* zinc-blende indium phosphide, P(In) center, charge +1, spin 1/2, about C3v symmetry, nucleus: P with 4 P at 2.28 to 2.61 Å, part of the defect, 2.61 Å from the atom with the most spin: HSE06 (remark: its structure isn't quite that of the measured centre; the isotropic part lacks core polarization) eigenvalue of A(³¹P) closest to zero 2314 MHz, median-magnitude eigenvalue of A(³¹P) 2314 MHz, largest-magnitude eigenvalue of A(³¹P) 2389 MHz
* 4H-silicon carbide, phosphorus dopant on a silicon site complexed with a vanadium dopant on a silicon site, 4H polytype, charge 0, spin 1, on the quasi-cubic site of Si and the quasi-cubic site of Si, about C1 symmetry, nucleus: P with 4 C at 1.76 to 1.83 Å, part of the defect, 3.11 Å from the atom with the most spin: HSE06 (remark: the isotropic part lacks core polarization) eigenvalue of A(³¹P) closest to zero 43.3 MHz, median-magnitude eigenvalue of A(³¹P) 43.6 MHz, largest-magnitude eigenvalue of A(³¹P) 50.7 MHz
* zinc-blende SiGe (space group F-43m), P on Ge's site next to interstitial O, an ordered alloy, charge 0, spin 1/2, about Cs symmetry, nucleus: P with 1 O at 1.59 Å and 3 Si at 2.31 to 2.32 Å, part of the defect and with the most spin: HSE06 (remark: this charge is never the stable one; probably depends on the cell's size; sensitive to the k-mesh; the isotropic part lacks core polarization) eigenvalue of A(³¹P) closest to zero 326 MHz, median-magnitude eigenvalue of A(³¹P) 329 MHz, largest-magnitude eigenvalue of A(³¹P) 425 MHz